- SrNi2Ge (P63/mmc, no. 194), ion: Ni, by: vacancy, directions: 1: r²SCAN (on a learned potential's structures, which DFT didn't relax again where its forces were small, with any size correction from that potential's own relaxations) migration energy for vacancy-mediated Ni diffusion along the most favorable pathway 0.79 eV